Computed values

[r²SCAN] rhombohedral ZnHg3Rb2F12 in R-3m: average Bader volume of Rb = 30.0 Å3, average Bader volume of Hg = 17.0 Å3, average Bader volume of Zn = 7.8 Å3, average Bader volume of F = 16.2 Å3
[HSE06] rhombohedral UTbPb2S6 in R3 (remark: 4f levels left out): calculated Eg = 2.18 eV